First-principles data

ordered Mg0.25Zn0.75Se in P-43m, Se-site Te, ordered alloy
functional: DD-RSH-CAM
distance from the Te atom to its nearest neighbour, Se (charge +2): 2.61 Å
displacement of the Te atom from the lattice site (charge +2): 0.74 Å